Calculated properties

With harmonic transition-state theory on RPBE//rev-vdW-DF2, we obtain for Al(N(CH3)2)2(ad) + Ti(CH3)Cl3(ad) → Al(N(CH3)2)2Cl(ad) + Ti(CH3)Cl2(ad) on γ-TiAl(110) (Al-terminated) (remark: close to its periodic image, so may depend on the cell's size; a lower minimum lies just before the saddle) a log10(kf/s⁻¹) at 200 °C, per site at unit coverages of 5.5, a log10(kf/s⁻¹) at 300 °C, per site at unit coverages of 6.8 and a log10(kf/s⁻¹) at 400 °C, per site at unit coverages of 7.8.
Calculations on decomposition of adsorbed CCHCHC(C)CC to adsorbed CCHCHC(C)C and adsorbed atomic carbon on the Ir(211) surface with harmonic transition-state theory on rev-vdW-DF2 (remark: this method missed its lab check on barriers) yield a log10 of the forward rate coefficient in s⁻¹ at 200 °C of -5.8, a log10 of the forward rate coefficient in s⁻¹ at 300 °C of -2.5, a log10 of the forward rate coefficient in s⁻¹ at 400 °C of -0.2 and a log10 of the site-normalized backward rate constant in s⁻¹ at unit coverages, 300 °C of -4.6.
With harmonic transition-state theory on RPBE//rev-vdW-DF2, we obtain for the reaction Ru(EtCp)(dmpd)* + H* → Ru(dmpd)* + EtCpH* on Ru(0001) precovered with 10.1 H per nm² (1.59 nm² cell, EtCpH: 1-ethylcyclopentadiene, dmpd: 2,4-dimethylpentadienyl) (remark: the search may have missed a lower arrangement of the layer; only an estimate, as no saddle converged; may be too fast, as any rise to the separated fragments isn't counted) a log10(kf/s⁻¹) at 200 °C, per site at unit coverages of -7.7, a log10(kf/s⁻¹) at 300 °C, per site at unit coverages of -4.0 and a log10(kf/s⁻¹) at 400 °C, per site at unit coverages of -1.4.
With harmonic transition-state theory on optB88-vdW//rev-vdW-DF2, we obtain for SiHN(CH3)2(a) → SiN(CH3)2(a) + H(a) on the Si-terminated (111) face of NiSi2 (remark: the same calculation in rev-vdW-DF2 missed its lab check on barriers) a log10 of the forward rate coefficient in s⁻¹ at 200 °C of 8.6, a log10 of the forward rate coefficient in s⁻¹ at 300 °C of 9.4, a log10 of the forward rate coefficient in s⁻¹ at 400 °C of 10.0 and a log10 of the site-normalized backward rate constant in s⁻¹ at unit coverages, 300 °C of 7.8.
Calculations on surface decomposition of SiI3CH3* to SiI2CH3* + I* on the Si termination of tetragonal-phase WSi2(112) with harmonic transition-state theory on r2SCAN+rVV10//rev-vdW-DF2 (remark: the same calculation in rev-vdW-DF2 missed its lab check on barriers) yield a log10 of the forward rate coefficient in s⁻¹ at 200 °C of 8.8, a log10 of the forward rate coefficient in s⁻¹ at 300 °C of 9.6, a log10 of the forward rate coefficient in s⁻¹ at 400 °C of 10.1, a log10 of the site-normalized backward rate constant in s⁻¹ at unit coverages, 300 °C of -5.5 and a log10 of the reaction probability per incident gas molecule at 300 °C of -1.2.
Calculations on SiF2I* ⟶ SiFI* + F* at the Ni-terminated (100) facet of δ-phase Ni2Si (lattice constants b < a < c) with harmonic transition-state theory on optB88-vdW//rev-vdW-DF2 (remark: the same calculation in rev-vdW-DF2 missed its lab check on barriers; a bond is so stretched that an adsorbate may be little more than its pieces) yield a log10 of the forward rate coefficient in s⁻¹ at 200 °C of 0.4, a log10 of the forward rate coefficient in s⁻¹ at 300 °C of 2.6 and a log10 of the forward rate coefficient in s⁻¹ at 400 °C of 4.1.
With harmonic transition-state theory on optB88-vdW//rev-vdW-DF2, we obtain for the conversion of Ti(CH3CH(CH2)CH3)F3* to TiF3* plus CH3CH(CH2)CH3* on the Al3Ti(110) slab terminated by aluminum (remark: the same calculation in rev-vdW-DF2 missed its lab check on barriers; the saddle has no imaginary mode on a rigid slab; the program warned about an electronic state) a log10 of the forward rate coefficient in s⁻¹ at 200 °C of 3.8, a log10 of the forward rate coefficient in s⁻¹ at 300 °C of 5.5, a log10 of the forward rate coefficient in s⁻¹ at 400 °C of 6.6 and a log10 of the site-normalized backward rate constant in s⁻¹ at unit coverages, 300 °C of 9.5.
With harmonic transition-state theory on RPBE//rev-vdW-DF2, we obtain for the reaction Co(acac)2* → Co(CH3C(O)CHC(CH2)O)(acac)* + H* on Co(0001) (acac: acetylacetonate) (remark: it probably has a faster way to split; the reactant is unbound in this method, so this means little) a log10 of the forward rate coefficient in s⁻¹ at 200 °C of 7.6, a log10 of the forward rate coefficient in s⁻¹ at 300 °C of 8.5 and a log10 of the forward rate coefficient in s⁻¹ at 400 °C of 9.1.
Calculations on the reaction SiH2Br2* → SiHBr2* + H* on Si-terminated tetragonal MoSi2(112) with harmonic transition-state theory on r2SCAN+rVV10//rev-vdW-DF2 (remark: the same calculation in rev-vdW-DF2 missed its lab check on barriers) yield a log10 of the forward rate coefficient in s⁻¹ at 200 °C of 8.3, a log10 of the forward rate coefficient in s⁻¹ at 300 °C of 9.0, a log10 of the forward rate coefficient in s⁻¹ at 400 °C of 9.4, a log10 of the site-normalized backward rate constant in s⁻¹ at unit coverages, 300 °C of -2.5 and a log10 of the reaction probability per incident gas molecule at 300 °C of -3.5.
Calculations on the elementary step *ZnCl → *Zn + *Cl on Rh(111) with harmonic transition-state theory on r2SCAN+rVV10//rev-vdW-DF2 (remark: the same calculation in rev-vdW-DF2 missed its lab check on barriers; the slab's lower magnetic state isn't used) yield a log10 of the forward rate coefficient in s⁻¹ at 200 °C of 10.0, a log10 of the forward rate coefficient in s⁻¹ at 300 °C of 10.3, a log10 of the forward rate coefficient in s⁻¹ at 400 °C of 10.5 and a log10 of the site-normalized backward rate constant in s⁻¹ at unit coverages, 300 °C of 9.2.
With harmonic transition-state theory on optB88-vdW//rev-vdW-DF2, we obtain for the cleavage of adsorbed HCHO into adsorbed CH2 and one O adatom on the Si-terminated (021) face of TiSi2 in the C49 structure (lattice constants ordered a < c < b) (remark: the same calculation in rev-vdW-DF2 missed its lab check on barriers; the surface itself rearranges) a log10 of the forward rate coefficient in s⁻¹ at 200 °C of 7.7, a log10 of the forward rate coefficient in s⁻¹ at 300 °C of 8.7 and a log10 of the forward rate coefficient in s⁻¹ at 400 °C of 9.4.
With harmonic transition-state theory on rev-vdW-DF2, we obtain for the bond scission of adsorbed C2H6 that gives C2H5* and H* on platinum (111) (remark: this method missed its lab check on barriers) a log10 of the forward rate coefficient in s⁻¹ at 200 °C of 6.5, a log10 of the forward rate coefficient in s⁻¹ at 300 °C of 7.4, a log10 of the forward rate coefficient in s⁻¹ at 400 °C of 8.1, a log10 of the site-normalized backward rate constant in s⁻¹ at unit coverages, 300 °C of 6.1 and a log10 of the reaction probability per incident gas molecule at 300 °C of -4.2.
Calculations on the reaction AlClI* → AlCl* + I* on Al/Ni-terminated NiAl(110) with harmonic transition-state theory on r2SCAN+rVV10//rev-vdW-DF2 (remark: the same calculation in rev-vdW-DF2 missed its lab check on barriers) yield a log10 of the forward rate coefficient in s⁻¹ at 200 °C of 11.0, a log10 of the forward rate coefficient in s⁻¹ at 300 °C of 11.3, a log10 of the forward rate coefficient in s⁻¹ at 400 °C of 11.6 and a log10 of the site-normalized backward rate constant in s⁻¹ at unit coverages, 300 °C of 8.9.
With harmonic transition-state theory on r2SCAN+rVV10//rev-vdW-DF2, we obtain for the reaction CuO(dmap)* → CuO* + dmap* on Cu(111) (dmap: 1-dimethylamino-2-propoxide) (remark: the same calculation in rev-vdW-DF2 missed its lab check on barriers) a log10 of the forward rate coefficient in s⁻¹ at 200 °C of 3.4, a log10 of the forward rate coefficient in s⁻¹ at 300 °C of 5.1, a log10 of the forward rate coefficient in s⁻¹ at 400 °C of 6.3 and a log10 of the site-normalized backward rate constant in s⁻¹ at unit coverages, 300 °C of 10.0.
With harmonic transition-state theory on RPBE//rev-vdW-DF2, we obtain for the reaction Ni(dmap)2* → Ni(CH3N(CH2)CH2CH(CH3)O)(dmap)* + H* on Ni(111) (dmap: 1-dimethylamino-2-propoxide) (remark: the reactant is unbound in this method, so this means little) a log10 of the forward rate coefficient in s⁻¹ at 200 °C of 2.1, a log10 of the forward rate coefficient in s⁻¹ at 300 °C of 4.0 and a log10 of the forward rate coefficient in s⁻¹ at 400 °C of 5.3.
With harmonic transition-state theory on r2SCAN+rVV10//rev-vdW-DF2, we obtain for the reaction Mo(acac)3* → Mo(acac)2* + acac* on Mo(110) (acac: acetylacetonate) (remark: the same calculation in rev-vdW-DF2 missed its lab check on barriers; the barrier may be too low, as DFT didn't follow the whole path; an earlier saddle may be higher) a log10 of the forward rate coefficient in s⁻¹ at 200 °C of -0.5, a log10 of the forward rate coefficient in s⁻¹ at 300 °C of 1.9, a log10 of the forward rate coefficient in s⁻¹ at 400 °C of 3.6, a log10 of the site-normalized backward rate constant in s⁻¹ at unit coverages, 300 °C of -7.7 and a log10 of the reaction probability per incident gas molecule at 300 °C of 0.0.
Calculations on the reaction cyclo[CH(SiCl2)CHCHCHCH]* → (Cp)* + SiCl2* on Si-terminated Mo3Si(110) with harmonic transition-state theory on RPBE//rev-vdW-DF2 (remark: the barrier may be far too high, as the path may not begin at the reactant's lowest pose) yield a log10 of the forward rate coefficient in s⁻¹ at 200 °C of 5.5, a log10 of the forward rate coefficient in s⁻¹ at 300 °C of 7.1, a log10 of the forward rate coefficient in s⁻¹ at 400 °C of 8.2 and a log10 of the site-normalized backward rate constant in s⁻¹ at unit coverages, 300 °C of 6.9.
Calculations on the reaction Cu(cyclo[CH2CH2CHCHCH2CHCHCH])* → Cu* + cyclo[CH2CH2CHCHCH2CHCHCH]* on Al-terminated θ-CuAl2(001) with harmonic transition-state theory on RPBE//rev-vdW-DF2 (remark: the saddle has no imaginary mode on a rigid slab; the surface itself rearranges) yield a log10 of the forward rate coefficient in s⁻¹ at 200 °C of 7.7, a log10 of the forward rate coefficient in s⁻¹ at 300 °C of 8.7 and a log10 of the forward rate coefficient in s⁻¹ at 400 °C of 9.3.
Calculations on Cl scission step SiClOC(CH3)(CHC(CH3)(O))* → SiOC(CH3)(CHC(CH3)(O))* + Cl* on the Si termination of CoSi2(111) with harmonic transition-state theory on optB88-vdW//rev-vdW-DF2 (remark: the same calculation in rev-vdW-DF2 missed its lab check on barriers) yield a log10 of the forward rate coefficient in s⁻¹ at 200 °C of 2.0, a log10 of the forward rate coefficient in s⁻¹ at 300 °C of 3.9, a log10 of the forward rate coefficient in s⁻¹ at 400 °C of 5.2 and a log10 of the site-normalized backward rate constant in s⁻¹ at unit coverages, 300 °C of 7.5.
With harmonic transition-state theory on r2SCAN+rVV10//rev-vdW-DF2, we obtain for SiClF(a) → SiF(a) + Cl(a) on the Si-terminated (10-12) face of NbSi2 (remark: the same calculation in rev-vdW-DF2 missed its lab check on barriers) a log10 of the forward rate coefficient in s⁻¹ at 200 °C of 9.5, a log10 of the forward rate coefficient in s⁻¹ at 300 °C of 10.0, a log10 of the forward rate coefficient in s⁻¹ at 400 °C of 10.4 and a log10 of the site-normalized backward rate constant in s⁻¹ at unit coverages, 300 °C of 3.2.
With harmonic transition-state theory on rev-vdW-DF2, we obtain for the reaction HCl* + O* → OH* + Cl* on Al/Sc-terminated Al3Sc(111) (remark: this method missed its lab check on barriers) a log10(kf/s⁻¹) at 200 °C, per site at unit coverages of 10.2, a log10(kf/s⁻¹) at 300 °C, per site at unit coverages of 10.3, a log10(kf/s⁻¹) at 400 °C, per site at unit coverages of 10.4 and a log10 of the site-normalized backward rate constant in s⁻¹ at unit coverages, 300 °C of 6.3.
With harmonic transition-state theory on rev-vdW-DF2, we obtain for the splitting of surface-bound CH3CHC into surface-bound CH2CHC and one hydrogen adatom on the (001) face of beta-Mo2N terminated by molybdenum and nitrogen (remark: this method missed its lab check on barriers) a log10 of the forward rate coefficient in s⁻¹ at 200 °C of 6.1, a log10 of the forward rate coefficient in s⁻¹ at 300 °C of 7.3 and a log10 of the forward rate coefficient in s⁻¹ at 400 °C of 8.1.
Calculations on the reaction CH2CH* → CH2* + CH* on Si-terminated TaSi2(10-12) with harmonic transition-state theory on RPBE//rev-vdW-DF2 yield a log10 of the forward rate coefficient in s⁻¹ at 200 °C of 4.6, a log10 of the forward rate coefficient in s⁻¹ at 300 °C of 6.1 and a log10 of the forward rate coefficient in s⁻¹ at 400 °C of 7.2.
Calculations on CH3CNCH3(a) → CH3CNCH2(a) + H(a) on RhAl(110)-Al/Rh with harmonic transition-state theory on optB88-vdW//rev-vdW-DF2 (remark: the same calculation in rev-vdW-DF2 missed its lab check on barriers) yield a log10 of the forward rate coefficient in s⁻¹ at 200 °C of -0.7, a log10 of the forward rate coefficient in s⁻¹ at 300 °C of 1.6, a log10 of the forward rate coefficient in s⁻¹ at 400 °C of 3.2 and a log10 of the site-normalized backward rate constant in s⁻¹ at unit coverages, 300 °C of 7.0.
Calculations on the reaction CH3N(CH)CH2CH2N(CH2)CH3* → CH3N(C)CH2CH2N(CH2)CH3* + H* on Al/Co-terminated CoAl(110) with harmonic transition-state theory on rev-vdW-DF2 (remark: this method missed its lab check on barriers) yield a log10 of the forward rate coefficient in s⁻¹ at 200 °C of 11.8, a log10 of the forward rate coefficient in s⁻¹ at 300 °C of 12.2, a log10 of the forward rate coefficient in s⁻¹ at 400 °C of 12.5 and a log10 of the site-normalized backward rate constant in s⁻¹ at unit coverages, 300 °C of -2.0.
With harmonic transition-state theory on rev-vdW-DF2, we obtain for HF* → F* + H* on Ru/Si-terminated CsCl-type RuSi(110) (remark: this method missed its lab check on barriers) a log10 of the forward rate coefficient in s⁻¹ at 200 °C of 6.3, a log10 of the forward rate coefficient in s⁻¹ at 300 °C of 7.2, a log10 of the forward rate coefficient in s⁻¹ at 400 °C of 7.7, a log10 of the site-normalized backward rate constant in s⁻¹ at unit coverages, 300 °C of 0.8 and a log10 of the reaction probability per incident gas molecule at 300 °C of -4.8.
Calculations on bond cleavage in adsorbed SiH3N(C(CH3)(NCH(CH3)2))(CH(CH3)2) yielding the adsorbates SiH2N(C(CH3)(NCH(CH3)2))(CH(CH3)2) and H on CoSi(100) with mixed Co/Si termination with harmonic transition-state theory on rev-vdW-DF2 (remark: this method missed its lab check on barriers; it probably has a faster way to split) yield a log10 of the forward rate coefficient in s⁻¹ at 200 °C of 8.3, a log10 of the forward rate coefficient in s⁻¹ at 300 °C of 9.2, a log10 of the forward rate coefficient in s⁻¹ at 400 °C of 9.9, a log10 of the site-normalized backward rate constant in s⁻¹ at unit coverages, 300 °C of 7.4 and a log10 of the reaction probability per incident gas molecule at 300 °C of 0.0.
Calculations on the reaction Ti(NH)F2* → TiNF2* + H* on N/Ti-terminated TiN(100) with harmonic transition-state theory on RPBE//rev-vdW-DF2 yield a log10 of the forward rate coefficient in s⁻¹ at 200 °C of -2.4, a log10 of the forward rate coefficient in s⁻¹ at 300 °C of 0.1, a log10 of the forward rate coefficient in s⁻¹ at 400 °C of 1.8 and a log10 of the site-normalized backward rate constant in s⁻¹ at unit coverages, 300 °C of 7.6.
Calculations on the COH* → CO* + H* step on the Si-terminated IrSi(011) slab (axes b < a < c) with harmonic transition-state theory on RPBE//rev-vdW-DF2 yield a log10 of the forward rate coefficient in s⁻¹ at 200 °C of 5.8, a log10 of the forward rate coefficient in s⁻¹ at 300 °C of 7.0, a log10 of the forward rate coefficient in s⁻¹ at 400 °C of 7.9 and a log10 of the site-normalized backward rate constant in s⁻¹ at unit coverages, 300 °C of -3.0.
With harmonic transition-state theory on rev-vdW-DF2, we obtain for the formation of Ta(CH3OH)(NH2)* from Ta(CH3O)(NH3)* on the N-terminated (10-11) facet of ε-phase TaN (remark: this method missed its lab check on barriers) a log10 of the forward rate coefficient in s⁻¹ at 200 °C of 1.1, a log10 of the forward rate coefficient in s⁻¹ at 300 °C of 3.0, a log10 of the forward rate coefficient in s⁻¹ at 400 °C of 4.3 and a log10 of the reverse rate constant in s⁻¹ at 300 °C of 8.6.
With harmonic transition-state theory on optB88-vdW//rev-vdW-DF2, we obtain for the reaction SiH2CH3* → SiHCH3* + H* on Ni/Si-terminated NiSi(111) (remark: the same calculation in rev-vdW-DF2 missed its lab check on barriers) a log10 of the forward rate coefficient in s⁻¹ at 200 °C of 7.3, a log10 of the forward rate coefficient in s⁻¹ at 300 °C of 8.2, a log10 of the forward rate coefficient in s⁻¹ at 400 °C of 8.9 and a log10 of the site-normalized backward rate constant in s⁻¹ at unit coverages, 300 °C of 5.1.
Calculations on H2O(a) → OH(a) + H(a) on the Si-terminated (110) face of Mo5Si3 with harmonic transition-state theory on rev-vdW-DF2 (remark: this method missed its lab check on barriers) yield a log10 of the forward rate coefficient in s⁻¹ at 200 °C of 7.5, a log10 of the forward rate coefficient in s⁻¹ at 300 °C of 8.2, a log10 of the forward rate coefficient in s⁻¹ at 400 °C of 8.7, a log10 of the site-normalized backward rate constant in s⁻¹ at unit coverages, 300 °C of -0.9 and a log10 of the reaction probability per incident gas molecule at 300 °C of -3.5.